{"compound": "ScHfFe4", "space_group": "F-43m", "system": "+3% biaxial strain in the (110) plane", "method": "GGA-PBEsol", "calculated electronic band gap [eV]": 0.00}
{"compound": "ThRh2", "space_group": "P63/mmc", "system": "at 6 GPa", "method": "optB88-vdW", "calculated electronic band gap [eV]": 0.00}
{"compound": "PdCoFe2", "space_group": "Amm2", "method": "GGA-PBE", "calculated electronic band gap [eV]": 0.00}
{"compound": "SnPbO2", "space_group": "P4mm", "system": "uniaxial strain ε = -1% along [001]", "method": "GLLB-SC", "calculated electronic band gap [eV]": 1.37}
{"compound": "A-La2O3", "method": "HSE", "calculated electronic band gap [eV]": 5.40, "lab value": "band gap = 6.0 eV (approximate)"}
{"compound": "Cu2O", "space_group": "Pn-3m", "system": "uniaxial strain ε = +1.5% along [001]", "method": "PBE+D3(BJ)", "calculated electronic band gap [eV]": 0.52, "lab value": "unstrained Cu2O (Pn-3m): band gap = 2.0 eV (0 K)"}
{"compound": "ordered W0.5Mo0.5S1.5Te0.5", "space_group": "P3m1", "system": "biaxially strained by +3% in the (0001) plane", "method": "PBE+D3(BJ)", "calculated electronic band gap [eV]": 0.00}
{"compound": "tetragonal BaTiO3", "space_group": "P4mm", "system": "-0.75% biaxial strain in the (001) plane", "method": "HSE", "calculated electronic band gap [eV]": 3.36, "lab value": "unstrained BaTiO3 (P4mm): band gap = 3.25 eV"}
{"compound": "Ti3VSi4", "space_group": "Pmmm", "system": "-1.2% uniaxial strain along [100]", "method": "PW91", "calculated electronic band gap [eV]": 0.00}
{"compound": "Ti4CdP4S", "space_group": "I4/mmm", "system": "at 8 GPa", "method": "GGA-PBE", "calculated electronic band gap [eV]": 0.00}
{"compound": "ordered Ba0.5Sr0.5HfO3", "space_group": "P4/mmm", "system": "+2.4% [110]/[001] shear strain", "method": "SCAN", "calculated electronic band gap [eV]": 4.06}
{"compound": "ordered Hf0.5Zr0.25Ti0.25N", "space_group": "P2/m", "method": "optB88-vdW", "calculated electronic band gap [eV]": 0.00}
{"compound": "In2SbBr", "space_group": "Cm", "method": "PBE+D3", "calculated electronic band gap [eV]": 0.37}
{"compound": "monoclinic ZrO2", "method": "HSE06@PBE", "calculated electronic band gap [eV]": 5.60, "lab value": "band gap = 5.83 eV (monoclinic, direct)"}
{"compound": "ordered Cd0.5Hg0.5Te", "space_group": "P3m1", "method": "HSE", "calculated electronic band gap [eV]": 0.30}
{"compound": "AgCsF3", "space_group": "I4/mcm", "system": "biaxially strained by +1.6% in the (001) plane", "method": "GGA-PBEsol", "calculated electronic band gap [eV]": 0.00}